First-principles data

We ran r²SCAN on Ca6Si2N in Fm-3m, #225 and found that its dNN(Ca–N) is 2.32 Å and its dNN(Ca–Si) is 3.40 Å.

We ran r²SCAN+U on Pu3CoCs2O12 in P-1, #2 and found that its dNN(Co–O) is 1.82 Å, its dNN(Pu–O) is 1.85 Å and its dNN(Cs–O) is 3.27 Å.

When Co3K6Cl14 in P1, #1 is calculated with r²SCAN+U+rVV10, the dNN(Co–Cl) is 2.17 Å and the dNN(K–Cl) is 3.00 Å.

When SnCa2N in P21/m, #11 is calculated with r²SCAN, the dNN(Ca–N) is 2.39 Å and the closest Sn–Sn contact distance is 3.04 Å.

We ran r²SCAN on BiRb2F6 in P21/c, #14 and found that its dNN(Bi–F) is 2.13 Å and its dNN(Rb–F) is 2.83 Å.

When TbVO3 in P21/c is calculated with r²SCAN+U, the dNN(V–O) is 1.98 Å and the dNN(Tb–O) is 2.27 Å.

We ran r²SCAN+rVV10 on PuNCl in R-3m, #166 and found that its dNN(Pu–N) is 2.24 Å and its dNN(Pu–Cl) is 2.86 Å.

When Ba3Pu2O5S2 in Cmcm is calculated with r²SCAN, the dNN(Pu–O) is 2.19 Å, the dNN(Ba–O) is 2.78 Å and the dNN(Pu–S) is 2.78 Å.

We ran r²SCAN+U on Mn3CoMgO8 in Cm, #8 and found that its dNN(Mn–O) is 1.86 Å, its dNN(Mg–O) is 1.95 Å and its dNN(Co–O) is 2.06 Å.

We ran r²SCAN+rVV10 on Nb2CuSe4S2 in C2/m, #12 and found that its dNN(Cu–S) is 2.26 Å, its dNN(Cu–Se) is 2.41 Å, its dNN(Nb–S) is 2.47 Å and its dNN(Nb–Se) is 2.62 Å.

We ran r²SCAN+U on K2CuNiF6 in P4/mbm and found that its dNN(Cu–F) is 1.87 Å, its dNN(Ni–F) is 1.99 Å and its dNN(K–F) is 2.84 Å.

We ran r²SCAN on ZnCaSr2 in P4mm, #99 and found that its closest Sr–Sr contact distance is 3.91 Å.

We ran r²SCAN+rVV10 on AuBa6P2I3 in C2/m, #12 and found that its dNN(Ba–P) is 3.18 Å, its dNN(Ba–Au) is 3.26 Å and its dNN(Ba–I) is 3.60 Å.

When La2AgSi2 in C2/m is calculated with r²SCAN, the closest Si–Si contact distance is 2.37 Å, the dNN(Ag–Si) is 2.57 Å, the dNN(La–Si) is 3.13 Å and the dNN(La–Ag) is 3.24 Å.

When Ga4Mg2Ba3 in C2/m, #12 is calculated with r²SCAN, the closest Ga–Ga contact distance is 2.52 Å, the dNN(Mg–Ga) is 2.70 Å and the dNN(Ba–Ga) is 3.53 Å.

When Rb8I3Br4 in C2/m, #12 is calculated with r²SCAN+rVV10, the dNN(Rb–Br) is 3.45 Å and the dNN(Rb–I) is 3.54 Å.